Calculated properties

formula & system & method & remark & result \\
\hline
a-InGaO (In:Ga = 3:1) & O atom (bonded to 4 In; 3.09 Å from the defect) at interstitial H (charge -1; as H on metal; nearest metals Ga at 1.7 Å, In at 1.7 Å, Ga at 2.6 Å, In at 2.9 Å and In at 3.4 Å) & LAK on r2SCAN geometries & such values missed their lab check; a learned potential made the glass; usually not the lowest form at this charge; includes a lasting rearrangement of the glass & quadrupole coupling C_Q of ¹⁷O -2.66 MHz \\
amorphous In-Ga-Zn oxide (In:Ga:Zn = 1:1:2) & O atom (bonded to 2 Ga and 2 Zn at 1.86 to 2.14 Å), defect-free, quenched sample 3 & HSE06 on r2SCAN geometries & such values missed their lab check; a learned potential made the glass & quadrupole coupling C_Q of ¹⁷O 3.31 MHz \\
amorphous InGaZnO4 (cooled at 270 K/ps) & O atom (bonded to 3 Ga; 3.02 Å from the defect) at an O vacancy holding one H (charge +1; as H on metal; the missing O was bonded to 2 In and 1 Ga; nearest metals Ga at 1.5 Å, In at 2.2 Å, In at 2.7 Å, Ga at 3.5 Å and Ga at 3.6 Å) & LAK on r2SCAN geometries & such values missed their lab check; a learned potential made the glass & quadrupole coupling C_Q of ¹⁷O 6.58 MHz \\
Ga$_{2}$O$_{3}$ with an amorphous structure & O atom (bonded to 3 Ga; 3.16 Å from the defect) at interstitial H (charge -1; as a hydroxyl; nearest metals Ga at 2.5 Å, Ga at 2.5 Å, Ga at 2.8 Å, Ga at 3.0 Å and Ga at 3.0 Å) & LAK on r2SCAN geometries & such values missed their lab check; a learned potential made the glass; metals trap two of the electrons, and in HSE06 such forms are almost never as stable as charge +1; includes a lasting rearrangement of the glass & quadrupole coupling C_Q of ¹⁷O 5.39 MHz \\
amorphous mixed oxide of indium, gallium and zinc in the atomic proportions 2:1:2 & O atom (bonded to 3 In and 1 Ga at 1.97 to 2.60 Å), pristine, quenched model 3 & r2SCAN & such values missed their lab check; a learned potential made the glass & quadrupole coupling C_Q of ¹⁷O 3.77 MHz; field-gradient asymmetry η 0.66 \\
a-InGaO (In:Ga = 1:1) & O atom (bonded to 1 In and 2 Ga at 1.83 to 2.10 Å), pristine, quenched model 1 & HSE06 on r2SCAN geometries & such values missed their lab check; a learned potential made the glass & quadrupole coupling C_Q of ¹⁷O 3.48 MHz \\
a-GaZnO (Ga:Zn = 5:1) & O atom (bonded to 4 Ga; 3.13 Å from the defect) at an O vacancy (charge 0; the missing O was bonded to 3 Ga; nearest metals Ga at 1.5 Å, Ga at 1.9 Å, Ga at 2.5 Å, Ga at 3.1 Å and Ga at 3.5 Å) & HSE06 on r2SCAN geometries & such values missed their lab check; a learned potential made the glass & quadrupole coupling C_Q of ¹⁷O 2.50 MHz \\
amorphous mixed oxide of indium, gallium and zinc in the atomic proportions 10:1:1 & O atom (bonded to 3 In and 1 Zn; 3.60 Å from the defect) at an O vacancy (charge 0; the missing O was bonded to 2 In and 1 Ga; nearest metals Ga at 1.8 Å, In at 2.1 Å, In at 2.6 Å, In at 3.1 Å and In at 3.2 Å) & r2SCAN & such values missed their lab check; a learned potential made the glass; it may ionize in a larger cell & quadrupole coupling C_Q of ¹⁷O 2.08 MHz; field-gradient asymmetry η 0.25 \\
amorphous mixed oxide of indium, gallium and zinc in the atomic proportions 5:1:6 & O atom (bonded to 3 In and 1 Zn; 2.44 Å from the defect) at an O vacancy holding two H (charge 0; as two H on metals; the missing O was bonded to 1 In and 3 Zn; nearest metals Zn at 1.9 Å, Zn at 1.9 Å, In at 2.1 Å, Zn at 2.2 Å and In at 3.6 Å) & HSE06 on r2SCAN geometries & such values missed their lab check; a learned potential made the glass & quadrupole coupling C_Q of ¹⁷O 3.03 MHz \\
amorphous Ga-Zn oxide (Ga:Zn = 1:2) & O atom (bonded to 2 Ga and 1 Zn; 3.35 Å from the defect) at interstitial H (charge +1; as a hydroxyl; nearest metals Ga at 2.4 Å, Zn at 2.5 Å, Zn at 2.6 Å, Ga at 2.8 Å and Zn at 3.1 Å) & r2SCAN & such values missed their lab check; a learned potential made the glass & quadrupole coupling C_Q of ¹⁷O 3.82 MHz; field-gradient asymmetry η 0.79 \\
a-InGaO (In:Ga = 1:5) & O atom (bonded to 3 Ga at 1.81 to 1.98 Å) (the lower in coupling of 2 such), pristine, quenched model 2 & r2SCAN with semicore states & such values missed their lab check; a learned potential made the glass; the sign means little, as η is near 1 & quadrupole coupling C_Q of ¹⁷O -3.84 MHz \\
amorphous mixed oxide of indium, gallium and zinc in the atomic proportions 4:2:3 & O atom (bonded to 2 In, 1 Ga and 1 Zn; 3.16 Å from the defect) at an O vacancy (charge 0; the missing O was bonded to 3 In; nearest metals In at 1.5 Å, In at 2.1 Å, In at 2.5 Å, Zn at 2.8 Å and Zn at 3.3 Å) & LAK on r2SCAN geometries & such values missed their lab check; a learned potential made the glass & quadrupole coupling C_Q of ¹⁷O 2.55 MHz \\